Calculated properties

SrYAl4 (space group F-43m, No. 216), neutral Al vacancy defect (Vac_Al), 24-atom cell by DFT-r2SCAN => mean outward displacement of first-shell atoms from the defect site 0.045 Å, max. displacement of host atoms 0.090 Å
CaCu2AlS4 (space group I-42m, No. 121), Ga on the Al site (Ga_Al), 1 in 4 by AM05 => electronic DOS in a window of about ±0.4 eV centered on the Fermi energy 0.361 states/eV per atom
Al4GaN3As2 (space group P1, No. 1) by DFT-r2SCAN => calculated band gap E_g 1.51 eV
TaNb2Fe8Al (space group P3m1, No. 156), neutral Al on the Fe site (Al_Fe) (site 4 of 4), 36-atom cell by DFT-r2SCAN => electronic DOS in a window of about ±0.4 eV centered on the Fermi energy 0.763 states/eV per atom, spin polarization P close to the Fermi level 15.92 %, net spin magnetization integrated over the cell 45.02 μ_B, maximum site-projected spin moment 2.479 μ_B